Calculated properties

We ran PET-OMAD-S (machine-learned potential) on GaSn2N (P63/mmc, #194) and found that its lowest optical-branch frequency at the BZ center (negative for an imaginary mode) is 23.46 cm^-1.
When NbSiC2 (P63mc, #186) is calculated with DFT-LDA, the lowest optical-branch frequency at the BZ center (negative for an imaginary mode) is 69.35 cm^-1.